At the r2SCAN+D4 level, Ge₂Te₃ (101̄2) (space group P3̄1m) shows a work function of 4.80 eV.
At the DFT-HSE06 level, SnGaCuS₄ (space group I4̄) shows a magnetization M of 0.00 μB/atom.
According to BSE on r2SCAN, Rb3YF6 (space group Fm-3m) has a F K-edge XLD of 0.00 Mb and a Bethe-Salpeter exciton binding energy E_b of the first F 1s absorption peak of 1.5 eV.
According to DFT-r2SCAN, GaZnCo₂ (space group I4/mmm) has a magnetization M of 0.00 μB/atom.
According to r2SCAN+rVV10, MgGeP2 (space group I-42d) has a phononic thermal conductivity κ_ph parallel to the crystallographic a axis at 300 K from the BTE at the r2SCAN level of 21.69 W/m-K, a b-axis lattice thermal conductivity at 300 K from the Boltzmann transport equation with r2SCAN of 21.69 W/m-K, a lattice thermal conductivity along [001] at 300 K obtained by solving the BTE with r2SCAN force constants of 24.81 W/m-K, a phonon MFP at 50% of cumulative κ_L at 300 K from the Boltzmann transport equation with r2SCAN of 186.2 nm, an isotopically pure average lattice thermal conductivity at 300 K (r2SCAN, BTE) of 23.92 W/m-K and a four-phonon (4ph) share of scattering among the phonons responsible for heat transport at 300 K from the Peierls–Boltzmann equation in r2SCAN of 6.7 %.
At the DFT-r2SCAN level, Cu2ZrSeS2 (space group C2/m) shows an elastic shear modulus of 22 GPa and a modulus of elasticity of 58 GPa.
According to DFT-r2SCAN, Ni₃Sr₂Ge₅ (space group Ibam) has a bulk modulus B_0 of 88 GPa.
According to r2SCAN+rVV10, K₂TeOF₄ (space group C2/c) has a magnetization M of 0.00 μB/atom.
According to DFT-r2SCAN, SnLuSbO₆ (space group P312) has a V/N of 12.7 Å³/atom.
According to r2SCAN+rVV10, In₂Tm₁₃ (space group C2/m) (remark: 4f moments left out; the magnetic order is undecided) has a maximum local magnetic moment of 0.20 Bohr magnetons, a saturation magnetization of 0.00 T, an absolute DOS spin polarization at E_F of 0.00 % and an energy of the lowest non-ferromagnetic order relative to the ferromagnetic state of -4 meV per magnetic atom.
According to HSE06 with spin-orbit coupling, VZn₂N₃ (space group Cmc2₁) has an n-region electron density-of-states mass m_de of 0.84 m_0 and a calculated difference between the lowest direct and fundamental band gaps (E_dir − E_g) of 0.19 eV.
According to r2SCAN+U with independent particles and r2SCAN+U's gap, Bi2Fe4O9 (space group Pbam) (gap: own, wavelength: 413, thickness: 200) has a difference in optical absorption threshold between polarizations of 0.04 eV, an absorption coefficient at 413 nm of 4.68 per μm, a photovoltaic efficiency limit for an absorber thickness of 200 nm of 6.6 % and an independent-particle electronic dielectric constant of 5.33.
According to DFT-r2SCAN, CdCu₂GeTeS₃ (space group C2) (temperature: 300) has a maximum directional lattice thermal conductivity at 300 K from the Boltzmann transport equation with r2SCAN of 2.79 W/m-K, an isotopically pure average lattice thermal conductivity at 300 K (r2SCAN, BTE) of 2.68 W/m-K, a four-phonon (4ph) share of scattering among the phonons responsible for heat transport at 300 K from the Peierls–Boltzmann equation in r2SCAN of 10.9 %, a phonon MFP at 50% of cumulative κ_L at 300 K from the Boltzmann transport equation with r2SCAN of 129.8 nm, a phononic thermal conductivity κ_ph parallel to the crystallographic a axis at 300 K from the BTE at the r2SCAN level of 2.78 W/m-K and a b-axis lattice thermal conductivity at 300 K from the Boltzmann transport equation with r2SCAN of 2.68 W/m-K.
At the r2SCAN+rVV10 level, MoTeSe (0001) (space group P3̄m1) shows a VBM depth below vacuum of 5.71 eV.
According to DFT-r2SCAN, Tl₃AsSe₄ (space group Pnma) has a calculated VBM–CBM gap of 1.14 eV.
At the HSE06, with r2SCAN's spin-orbit correction level, Na2InAlTe4 (space group I-4) shows a calculated photodiode E_g of 2.38 eV.